DFT results

formula & symmetry & case & method & remark & mean electronic relative permittivity & long-wavelength refractive index (mean over directions) \\
\hline
Ca$_{3}$Na$_{3}$P$_{2}$Sb & P$\bar{6}$2m & at the lattice parameters of Na$_{3}$Sr$_{3}$P$_{2}$Sb & DFT (PBEsol) & doubtful & 9.271 & 3.045 \\
ThCs$_{2}$Cl$_{4}$Br$_{2}$ & C2/m & - & DFT (PBEsol) & - & 3.073 & 1.753 \\
AgAlTe2 & P3m1 & - & r2SCAN meta-GGA & doubtful & 11.81 & 3.437 \\
InKSe$_{2}$ & I$\bar{4}$m2 & - & DFT (PBEsol) & doubtful & 6.060 & 2.462 \\